Calculated properties

HSE06 on r²SCAN+rVV10 geometries predicts that tantalum- and nitrogen-doped tetragonal Hf0.5Zr0.5O2 (space group P42/nmc) with Ta on 12.5% of the cation sites and N on 6.25% of the anion sites (zero external stress, random alloy modelled by one Hf14Zr14Ta4O60N4 SQS) (remark: not checked against measurements) has a highest filled level relative to the polar Pca21 phase's (aligned at the anions) of -0.15 eV and a lowest empty level relative to the polar Pca21 phase's (aligned at the anions) of 0.19 eV.
HSE06 on r²SCAN+rVV10 geometries gives antipolar orthorhombic Pbca Hf0.5Zr0.5O2 with a chromium cation fraction of 18.8% and a compensating oxygen-vacancy concentration of 4.69% of O sites (zero external stress, random alloy modelled by one Hf13Zr13Cr6O61 SQS) (remark: not checked against measurements) a highest filled level relative to the polar Pca21 phase's (aligned at the anions) of -0.22 eV and a lowest empty level relative to the polar Pca21 phase's (aligned at the anions) of -0.83 eV.
HSE06 on r²SCAN+rVV10 geometries predicts that HfO2:Y,P (6.25 and 6.25 cat%, respectively) in the monoclinic P21/c phase (zero external stress, random alloy modelled by one Hf28Y2P2O64 SQS) (remark: not checked against measurements) has a highest filled level relative to the polar Pca21 phase's (aligned at the anions) of -0.06 eV and a lowest empty level relative to the polar Pca21 phase's (aligned at the anions) of -0.44 eV.